crystal & symmetry & theory & bandwidth of hyperbolic dispersion [eV] & mean interband ε″ (800–2500 nm) \\
\hline
SrPd2Al5 & Immm & DFT-r2SCAN & 0.00 & 34 \\
Bi4As3S & Pm & r²SCAN+rVV10 & 0.03 & 40 \\
Pt2ErSi2 & No. 139 & DFT-r2SCAN & 0.00 & 30 \\
In8Au2Pt3 & No. 65 & DFT-r2SCAN & 0.00 & 43 \\
Ta9Nb2 & C2/m & DFT-r2SCAN & 0.00 & 9.3 \\
Y4Au3Ga & Pmm2 & DFT-r2SCAN & 0.00 & 37 \\
Nb3PN & No. 63 & DFT-r2SCAN & 0.00 & 63 \\
AuZn2 & Cmcm & DFT-r2SCAN & 0.00 & 29 \\
Al3CuPt4 & No. 139 & DFT-r2SCAN & 0.00 & 50 \\
Zn4Ir3Ni & No. 139 & DFT-r2SCAN & 0.00 & 25 \\
BiSb & No. 10 & r²SCAN+rVV10 & 0.00 & 60 \\
In8MgLa2 & No. 123 & DFT-r2SCAN & 0.00 & 52 \\
Al2Pt4MgY & No. 166 & DFT-r2SCAN & 0.00 & 48 \\
Sn3Pt4MgSr2 & No. 115 & DFT-r2SCAN & 0.00 & 34 \\
MgRuRh6 & P4/mmm & DFT-r2SCAN & 0.00 & 91 \\
ScSrSi4 & No. 55 & DFT-r2SCAN & 0.00 & 48 \\
ScZn3Rb2F12 & No. 166 & DFT-r2SCAN & 0.58 & 1.5 \\
LaInSnGe & Pmmm & DFT-r2SCAN & 0.00 & 41 \\
InZn17Mg & No. 160 & DFT-r2SCAN & 0.00 & 93 \\
Ga4La & No. 139 & DFT-r2SCAN & 0.00 & 49 \\
Ga3PdSr & No. 107 & DFT-r2SCAN & 0.00 & 36 \\
La2MgRh3Ge4 & P-4m2 & DFT-r2SCAN & 0.00 & 37 \\
Ca3ZnGa2 & Cmmm & DFT-r2SCAN & 0.00 & 12 \\
AlMg5La6 & No. 65 & DFT-r2SCAN & 0.00 & 33 \\
AlZnCa6 & No. 139 & DFT-r2SCAN & 0.00 & 29 \\
Sr3Ag3Au2 & Cmcm & DFT-r2SCAN & 0.00 & 31 \\
Sn4AuRh & No. 55 & DFT-r2SCAN & 0.00 & 51 \\
Ca2AgSn2 & P4/mbm & DFT-r2SCAN & 0.13 & 24 \\
NiPt2Ge3 & C2/m & DFT-r2SCAN & 0.00 & 32 \\
Ga4PdMg & No. 63 & DFT-r2SCAN & 0.00 & 63 \\
CuNi2Co & No. 166 & DFT-r2SCAN & 0.00 & 35 \\
La2NiGa2 & C2/m & DFT-r2SCAN & 0.00 & 39 \\